Simulation summary

LiGaO2 (lithium metagallate) (Fd-3m) was studied in DFT (r2SCAN), where its bulk modulus B0 equals 151 GPa.
Within r2SCAN+D4, P2BrCl7 (P21) is found to have a total magnetic moment per atom of 0.0 μB/atom.